Simulation summary

According to LDA, PtTe (R-3m) has a mean density of states in a window of roughly ±0.2 eV centred on EF of 0.481 states/eV per atom and a ⟨vF⟩ of 8.210 10⁵ m/s.
According to PBEsol, PtSn4-type Sn4Ir has a mean density of states in a window of roughly ±0.2 eV centred on EF of 0.389 states/eV per atom.
At the PBEsol level, orthorhombic Ga4Mo (Immm) (pressurized to 4 GPa) (remark: doubtful) shows a mean density of states in a window of roughly ±0.2 eV centred on EF of 0.215 states/eV per atom.
At the AM05 level, hexagonal NiCrAs (P-62m) (remark: doubtful) shows a mean density of states in a window of roughly ±0.2 eV centred on EF of 0.501 states/eV per atom and an electron spin polarization in an energy window around EF of 47.34 %.